[PBEsol+DMFT at 600 K with a fixed double counting, paramagnetic] daubréelite (FeCr2S4): largest instantaneous local moment along one axis by DMFT = 3.33 μB, lasting local moment by DMFT = 3.19 μB
[r2SCAN+DMFT at 600 K with a fixed double counting, paramagnetic] Cu2MnSiTe4 (I-42m): largest instantaneous local moment along one axis by DMFT = 4.54 μB, paramagnet's largest lasting local moment along one axis by DMFT = 4.49 μB
[r2SCAN+DMFT at 600 K, paramagnetic] orthorhombic BaCu3O4 (#65): largest instantaneous local moment along one axis by DMFT = 0.90 μB, paramagnet's largest lasting local moment along one axis by DMFT = 0.46 μB
[PBEsol+DMFT at 600 K, paramagnetic] tetragonal Mn4OF6 (#137): largest instantaneous local moment along one axis by DMFT = 4.92 μB, paramagnet's largest lasting local moment along one axis by DMFT = 4.91 μB, gap of the paramagnet by DMFT = 4.87 eV